Computed values

Formula  System  Theory  e²qQ/h of ²⁷Al [MHz]  Quadrupole asymmetry parameter  Spin density integrated over the atom's Voronoi cell [electrons]  Site-projected net spin of p character (PAW sphere) [electrons]
2H-AlN  boron replacing aluminum complexed with an aluminum monovacancy, charge -2, spin 1/2, about C1 symmetry, nucleus: Al with 4 N at 1.88 to 1.90 Å, 4.65 Å from the atom with the most spin  HSE  2.15  0.03  0.003  0.001